1. Cd1 Hg2 Se3 (P3m1), Bi-on-Hg substitution (site 1 of 2), 1 in 8: PBEsol lattice constant a 4.372 Å, lattice constant c 10.75 Å, mean distance from the doped site to its 4 nearest neighbours 2.836 Å, change in volume per atom 3.108 %